Simulation summary

According to optB88-vdW//r²SCAN+rVV10, the reaction HfCl4 → HfCl3* + Cl* at a full inhibitor layer of pinacolborane (bound by HBpin + H* → BC6H12O2* + H2; 3.3 per nm²), less one molecule per cell, on amorphous HfO2 with 6.7×10¹⁴ OH/cm² (A = 1.19 nm² per cell) (remark: not checked against measurements; one patch of a glass that a learned potential made) has a ΔE, separated reactants → adsorbed products of -1.20 eV.

According to rev-vdW-DF2//r²SCAN+rVV10, the reaction Hf(NMe2)4 → C8H23HfN4* + H* (by C-H scission; Hf(NMe2)4 = tetrakis(dimethylamido)hafnium) at a full inhibitor layer of butanal (bound by butanal → C4H7O* + ½ H2; 5.4 per nm²) on bare Pt(111) (1.67 nm² cell) (remark: not checked against measurements; a product has no bond to the surface, and might desorb; the inhibitors move aside, over an unknown barrier; the reference layer relaxed to a lower form) has a ΔE, separated reactants → adsorbed products of 0.89 eV.

According to optB88-vdW//r²SCAN+rVV10, the reaction Ru(EtCp)(dmpd) → C14H19Ru* + H* (by C-H scission; Ru(EtCp)(dmpd) = (2,4-dimethylpentadienyl)(ethylcyclopentadienyl)ruthenium) at a full inhibitor layer of ethanol (bound by EtOH → C2H5O* + ½ H2; 5.7 per nm²) on bare Ru(0001) (1.57 nm² cell) (remark: not checked against measurements; the inhibitors move aside, over an unknown barrier) has a ΔE, separated reactants → adsorbed products of 0.69 eV.

At the RPBE//r²SCAN+rVV10 level, the reaction RuCp2 → C10H9Ru* + H* (by C-H scission; RuCp2 = bis(cyclopentadienyl)ruthenium) on clean Ir(111) (A = 1.02 nm² per cell) (remark: r2SCAN+rVV10 missed its lab check on barriers; a higher saddle may lie on the way; crowded by its periodic images; the adsorbed molecule has a nearly broken bond) shows a transition-state energy relative to the adsorbed state of 1.50 eV.

According to r²SCAN+rVV10, the reaction Hf(NMe2)4 → C8H23HfN4* + H* (by C-H scission; Hf(NMe2)4 = tetrakis(dimethylamido)hafnium) at a full inhibitor layer of pinacolborane (bound by HBpin → BC6H12O2* + ½ H2; 2.7 per nm²), less one molecule per cell, on clean W(110) (A = 1.48 nm² per cell) has a Bader charge of the reacting W atom at the transition state of 0.24 e, a Bader charge of the reacting C atom at the transition state of 0.24 e and a Bader charge of the reacting H atom at the transition state of -0.18 e.

According to r²SCAN+rVV10, the reaction [C2H3O2]* + Ta(NMe2)5 → NMe2* + [C2H3O2]Ta(NMe2)4* (Ta(NMe2)5 = pentakis(dimethylamido)tantalum) at a full inhibitor layer of acetic acid (bound by AcOH → C2H3O2* + ½ H2; 5.2 per nm²) on bare cubic TaN(100), distorted (1.54 nm² cell) (remark: not checked against measurements; a structure isn't fully relaxed; from a constrained structure, not a true saddle; its electronic state is in doubt; the ideal slab's distortion is peculiar to this cell) has a transition-state energy relative to the adsorbed state of 4.03 eV.

According to r²SCAN+rVV10, tricarbonyl(trimethylenemethane)ruthenium adsorbed on a full inhibitor layer of 2,2,6,6-tetramethyl-3,5-heptanedione (enol) (bound by Hthd → C11H19O2* + ½ H2; 1.7 per nm²) on TiN(100) (clean surface) (A = 1.78 nm² per cell) (remark: not checked against measurements) has an energy change on adsorption of the intact molecule (negative if bound) of -0.51 eV.

According to optB88-vdW//r²SCAN+rVV10, the reaction MoO2Cl2 → MoOCl* + O* + Cl* (in which further bonds part too) on uncovered WC(0001) terminated by W (A = 0.88 nm² per cell) (remark: not checked against measurements; other bonds change too) has an energy of the adsorbed products relative to the separated reactants, with surface annealing of -5.62 eV.

At the optB88-vdW//r²SCAN+rVV10 level, the reaction Hf(NMe2)4 → C8H23HfN4* + H* (by C-H scission; Hf(NMe2)4 = tetrakis(dimethylamido)hafnium) at a full inhibitor layer of butanoic acid (bound by nPrCOOH → C4H7O2* + ½ H2; 6.1 per nm²) on clean Cu(111) (A = 1.48 nm² per cell) (remark: not checked against measurements; a surface atom is drawn up, over an unknown barrier; from a constrained structure, not a true saddle) shows a transition-state energy relative to the separated reactants of 2.82 eV and a transition-state energy relative to the adsorbed state of 3.61 eV.

At the transition-state theory on r²SCAN+rVV10 level, the reaction O-H* + MoO2Cl2 → O-MoO2Cl* + HCl at a full inhibitor layer of octylphosphonic acid (bound by OctPO3H2 + OH* → PC8H18O3* + H2O; 4.1 per nm²), less one molecule per cell, on amorphous SiO2 with 4.1×10¹⁴ OH/cm² (1.45 nm² supercell, gas pressure 10 Pa) (remark: not checked against measurements; from a constrained structure, not a true saddle; one patch of a glass that a learned potential made; the reference layer relaxed to a lower form; the separated products may be too high; the slab has a lower form; the top may be a constrained point on the way into the layer; with estimated vibrations) shows a log10(r_net / s⁻¹) per site at 250 °C, competing reactions neglected of 1.5, a log10(r_net / s⁻¹) per site at 400 °C, competing reactions neglected of 1.0 and a log10(r_net / s⁻¹) per site at 550 °C, competing reactions neglected of 0.8.

At the transition-state theory on ωB97M-V//r²SCAN+rVV10 level, H2 adsorbed on amorphous Ta2O5 with 4.7 OH/nm² after O-H* + Ru(cymene)(chd) → O-Ru(cymene)(chd·H)* (A = 1.27 nm² per cell) (remark: not checked against measurements; one patch of a glass that a learned potential made; the slab has a lower form) shows an activation energy for molecular desorption from the Arrhenius equation at 250 °C of 0.06 eV, a 150 °C rate constant for desorption as the intact molecule, as log10(k/s⁻¹) of 12.6, a 250 °C rate constant for desorption as the intact molecule, as log10(k/s⁻¹) of 12.8, a 350 °C rate constant for desorption as the intact molecule, as log10(k/s⁻¹) of 12.9 and a 450 °C rate constant for desorption as the intact molecule, as log10(k/s⁻¹) of 12.9.

At the HSE06-D3(BJ)//r²SCAN+rVV10 level, the reaction RuO4 → RuO3* + O* (opening one of the surface's Si-Si bonds, with one of its O inserted into a bond of the surface) on Si(100)-(2×1) with two Cl per dimer, one on each dimer atom (A = 1.18 nm² per cell) (remark: not checked against measurements; a structure isn't fully relaxed; the product isn't quite the equation's) shows a ΔE, separated reactants → adsorbed products of -5.32 eV.

According to r²SCAN+rVV10, the reaction [C5H14NSi]* + Ta(NtBu)(NMe2)3 → NMe2* + [C5H14NSi]Ta(NtBu)(NMe2)2* (Ta(NtBu)(NMe2)3 = (tert-butylimido)tris(dimethylamido)tantalum) at a full inhibitor layer of (dimethylamino)trimethylsilane (bound by SiMe3(NMe2) → SiC5H14N* + ½ H2; 2.0 per nm²) on clean Mo(110) (A = 1.54 nm² per cell) (remark: an unconfirmed saddle) has a Bader charge of the reacting Mo atom at the transition state of -0.09 e and a Bader charge of the reacting Ta atom at the transition state of 2.46 e.

According to transition-state theory on optB88-vdW//r²SCAN+rVV10, MoOCl4 adsorbed on Si0.5Ge0.5(100) carrying OH on the Si and H on the Ge of each dimer, alternately on either side of the row (1.22 nm² supercell, gas pressure 10 Pa) (remark: not checked against measurements; an electron probably moves on adsorption; one random arrangement of the alloy) has a log₁₀ of the equilibrium fractional surface coverage of the undissociated molecule at 250 °C, reactions excluded of 0.0.

According to rev-vdW-DF2//r²SCAN+rVV10, the reaction Ru(EtCp)2 → Ru(EtCp)* + EtCp* (Ru(EtCp)2 = bis(ethylcyclopentadienyl)ruthenium) at a full inhibitor layer of butanethiol (bound by BuSH → C4H9S* + ½ H2; 7.0 per nm²) on clean Rh(111) (A = 0.99 nm² per cell) (remark: not checked against measurements; a surface atom is drawn up, over an unknown barrier; its electronic state is in doubt; r2SCAN+rVV10's magnetism here may be an artefact; the top may be a constrained point on the way into the layer) has a transition-state energy relative to the separated reactants of 4.68 eV and a shift of the transition-state energy by the inhibitor, inhibited less uninhibited surface, each at its best site of 6.77 eV.

At the transition-state theory on r²SCAN+rVV10 level, the reaction RuCp2 → Ru(C5H5)* + C5H5* (opening one of the surface's Si-N bonds; RuCp2 = bis(cyclopentadienyl)ruthenium) on Si3N4 (amorphous, 4.3 F and 4.3 NH per nm² of surface) (1.16 nm² supercell, gas pressure 10 Pa) (remark: this method missed its lab check on sticking probabilities; a higher saddle may lie on the way; crowded by its periodic images; its edge-sharing tetrahedra may be unusually reactive; one patch of a glass that a learned potential made; the product can fall back, so it assumes a further step that takes 1 s; the saddle covers only part of the step; the slab has a lower form; with estimated vibrations) shows a log10(r_net / s⁻¹) per site at 150 °C, competing reactions neglected of -36.8, a log10(r_net / s⁻¹) per site at 250 °C, competing reactions neglected of -32.2, a log10(r_net / s⁻¹) per site at 350 °C, competing reactions neglected of -29.0 and a log10(r_net / s⁻¹) per site at 450 °C, competing reactions neglected of -26.8.

According to transition-state theory on optB88-vdW//r²SCAN+rVV10, MoO2Cl2 adsorbed on a full inhibitor layer of aniline (bound by aniline → C6H6N* + ½ H2; 4.3 per nm²) on NiAl(110) (clean surface) (0.92 nm² supercell, gas pressure 10 Pa) (remark: not checked against measurements; it binds more strongly between the inhibitors; rates may be too high at low temperature; with estimated vibrations) has a log₁₀ of the equilibrium fractional surface coverage of the undissociated molecule at 400 °C, reactions excluded of -9.8.

According to ωB97M-V//r²SCAN+rVV10, an inhibitor layer of (3-aminopropyl)triethoxysilane (bound by APTES + H* → SiC7H18NO2* + C2H6O) on amorphous Al2O3 with 7.2×10¹⁴ OH/cm² (A = 1.11 nm² per cell) (remark: r2SCAN+rVV10 missed its lab check on layers' densities and losses; one more molecule would fit; one patch of a glass that a learned potential made; the slab has a lower form) has a reaction energy per newly adsorbed molecule as the surface density rises from 0 to 0.9 molecules/nm² of -2.23 eV.

At the optB88-vdW//r²SCAN+rVV10 level, H2 adsorbed on amorphous MoO3 with 4.1 OH per nm² (a model of molybdenum's native oxide), carrying the product of Mo(cht)(CO)3 → Mo(cht)(CO)2* + CO (A = 1.46 nm² per cell) (remark: not checked against measurements; one patch of a glass that a learned potential made; the precursor's own reaction is doubtful; the reference surface relaxed to a lower form) shows an energy change on adsorption of the intact molecule (negative if bound) of -0.30 eV.

At the transition-state theory on ωB97M-V//r²SCAN+rVV10 level, MoCl5 adsorbed on ZnO(0001) (wurtzite, hydroxylated, bridging OH 5.6/nm²) (1.08 nm² supercell, gas pressure 10 Pa) (remark: not checked against measurements; includes a rearrangement of the surface; the polar slab has an unscreened field) shows a log₁₀ of the equilibrium fractional surface coverage of the undissociated molecule at 250 °C, reactions excluded of 0.0.

At the transition-state theory on rev-vdW-DF2//r²SCAN+rVV10 (no better than guessing on published processes) level, the initial uptake of bis(ethylbenzene)molybdenum with no inhibitor on bare Mo(110) versus 4H-SiC(0001), with one OH on each top Si atom (precursor at 10 Pa) (remark: this method missed its lab check on sticking probabilities; first steps on ideal surfaces, not a film's selectivity; this approach missed its lab check on selectivity; uptake on Mo(110) may be too high; uptake on hydroxylated SiC is rough) shows a decimal log of the ratio of uptake rates on Mo(110) and on OH-terminated SiC at 150 °C of 24.8, a decimal log of the ratio of uptake rates on Mo(110) and on OH-terminated SiC at 250 °C of 21.0 and a decimal log of the ratio of uptake rates on Mo(110) and on OH-terminated SiC at 350 °C of 18.4.

According to transition-state theory on rev-vdW-DF2//r²SCAN+rVV10, the reaction O-H* + Ru(tmm)(CO)3 → O-Ru(CO)3(tmm·H)* (Ru(tmm)(CO)3 = tricarbonyl(trimethylenemethane)ruthenium) at a full inhibitor layer of butylphosphonic acid (bound by BuPO3H2 + OH* → PC4H10O3* + H2O; 3.8 per nm²), less one molecule per cell, on disordered RuO2/Ru(0001) with 3.8 OH nm⁻², a stand-in for ruthenium's native oxide (1.57 nm² supercell, gas pressure 10 Pa) (remark: not checked against measurements; a surface atom is drawn up, over an unknown barrier; from a constrained structure, not a true saddle; its electronic state is in doubt; one patch of a glass that a learned potential made; the final products' energy is unknown; the reference layer relaxed to a lower form; with estimated vibrations) has a log10(r_net / s⁻¹) per site at 150 °C, competing reactions neglected of -37.8, a log10(r_net / s⁻¹) per site at 250 °C, competing reactions neglected of -30.8 and a log10(r_net / s⁻¹) per site at 350 °C, competing reactions neglected of -26.0.

At the ωB97M-V//r²SCAN+rVV10 level, the reaction Si-H* + Ru(PhEt)(Et-chd) → Si-Ru(Et-chd)(PhEt·H)* (Ru(PhEt)(Et-chd) = (1-ethyl-1,4-cyclohexadiene)(ethylbenzene)ruthenium) on 4H-SiC(0001), with one H on each top Si atom (0.98 nm² cell) (remark: r2SCAN+rVV10 missed its lab check on barriers; a higher saddle may lie on the way; a lower path may exist; on the hexagonally stacked one of this polytype's two terraces) shows a transition-state energy relative to the separated reactants of 1.89 eV.

According to optB88-vdW//r²SCAN+rVV10, the reaction Ru(chd)(CO)2* + H2 → RuH(CO)2(chd·H)* on hydroxylated monoclinic ZrO2(-111), with 4.5 bridging OH per nm², carrying the product of Ru(chd)(CO)3 → Ru(chd)(CO)2* + CO (A = 1.33 nm² per cell) (remark: not checked against measurements; other bonds change too; the reference surface relaxed to a lower form; the saddle may be that of another motion) has a transition-state energy relative to the separated reactants of 0.77 eV.

According to transition-state theory on r²SCAN+rVV10, dicarbonyl(cyclopentadienyl)(ethyl)ruthenium adsorbed on bare Co(0001) (0.84 nm² cell, gas at 10 Pa) has a log₁₀ of the equilibrium fractional surface coverage of the undissociated molecule at 250 °C, reactions excluded of 0.0.

At the transition-state theory on HSE06-D3(BJ)//r²SCAN+rVV10 level, the reaction O-H* + Ru(EtCp)2 → O-Ru(EtCp)* + EtCpH (Ru(EtCp)2 = bis(ethylcyclopentadienyl)ruthenium) at a full inhibitor layer of (dimethylamino)trimethylsilane (bound by SiMe3(NMe2) + H* → SiC3H9* + C2H7N; 2.8 per nm²), less one molecule per cell, on wurtzite CoO(0001) with 5.7 bridging OH per nm² (a model of native cobalt oxide) (1.40 nm² supercell, gas pressure 10 Pa) (remark: not checked against measurements; with estimated vibrations) shows a log10(r_net / s⁻¹) per site at 150 °C, competing reactions neglected of -24.1, a log10(r_net / s⁻¹) per site at 250 °C, competing reactions neglected of -19.7 and a log10(r_net / s⁻¹) per site at 350 °C, competing reactions neglected of -16.7.